Computed values

Formula, Symmetry, Method, Result
Ga2TiF6, "C2/m, No. 12", r²SCAN+U+rVV10, energy above hull (E_hull) 200 meV atom⁻¹; crystallographic density D_x 3.69 g/cc
Fe3Ni, "Pm-3n, No. 223", r²SCAN, bare Drude plasma energy 5.91 eV; localized surface plasmon resonance quality factor −ε_1/ε_2 at 633 nm 0.30; solar absorptance of an opaque sample 35 %; luminous transmittance of a 10 nm thick film 18 %; ⟨ε_2^inter⟩ (800–2500 nm) 26
Ag2AlTeSe4, "P1, No. 1", r²SCAN+rVV10, 45 component of the elastic stiffness tensor in Voigt notation 1.1 GPa; 46 component of the elastic stiffness tensor in Voigt notation -1.0 GPa; 56 component of the elastic stiffness tensor in Voigt notation -2.3 GPa
Mg2Pt5Cu, "I4/mmm, No. 139", r²SCAN, reflectivity at 450 nm 62 %; reflectivity at 550 nm 61 %; reflectivity at 633 nm 60 %; reflectivity at 650 nm 60 %
C14 Laves phase Mg2Cu3Si, -, r²SCAN, wavelength of the dip in R(λ) 670 nm; reflectivity at the dip wavelength 56 %
Mn3CoNi12, "P4/mmm, No. 123", r²SCAN, Mn 3d contribution to N(E_F) in states per eV per Mn atom 0.16; Co 3d contribution to N(E_F) in states per eV per Co atom 1.75; Ni 3d contribution to N(E_F) in states per eV per Ni atom 0.53
Pr4O4(PO4)Cl, "Pmn2_1, No. 31", r²SCAN, "c-axis hole mass m_h,c 1.9 mₑ; b-axis hole mass m_h,b 2.2 mₑ"
ordered Rb0.5K0.5ZnP, "P-3m1, No. 164", r²SCAN+rVV10, effective mass of electrons in the (001) plane 0.41 mₑ; electron effective mass along [001] 0.63 mₑ
Fe2RhIr9, "P4/mmm, No. 123", r²SCAN, principal component of the electric field gradient at the iron site 0.29 ×10²¹ V/m²; η_Q(Fe) 0.86
In3SbTe6, "P2_1/m, No. 11", r²SCAN+rVV10 shifted to the HSE06 gap, "refractive index n along [010] at λ = 589 nm 3.76; principal refractive index at 589 nm (24° from a) 4.39; refractive index (589 nm, 50° from c) 4.38"
RbOH·3H2O, "P2_1/c, No. 14", HSE06, computed minimum direct band gap 6.43 eV; computed E_g^SOC 6.43 eV
ScVO3, R-3, r²SCAN+U, Sc 3d PDOS per atom integrated over occupied states 1.2; centroid of the occupied Sc 3d PDOS (E_VBM = 0) -4.56 eV; V 3d PDOS per atom integrated over occupied states 3.1; centroid of the occupied V 3d PDOS (E_VBM = 0) -2.37 eV; O 2p PDOS per atom integrated over occupied states 5.0; centroid of the occupied O 2p PDOS (E_VBM = 0) -4.14 eV
CoNi2Zn3, "Cmmm, No. 65", r²SCAN, mean Bader basin volume V_Bader of Co 12.1 Å3; mean Bader basin volume V_Bader of Ni 12.1 Å3; mean Bader basin volume V_Bader of Zn 11.4 Å3
Y5IrPd4, "P4/mmm, No. 123", r²SCAN, V/N 21.1 Å³/atom
ScPd9Cu2, P4/mmm, r²SCAN, spectral extent of optical hyperbolicity 0.00 eV; ⟨ε_2^inter⟩ (800–2500 nm) 52
TlIn5I6, C2/m, r²SCAN+rVV10, mean Bader charge on thallium atoms 0.58 e; mean Bader charge on indium atoms 0.63 e; mean Bader charge on iodine atoms -0.62 e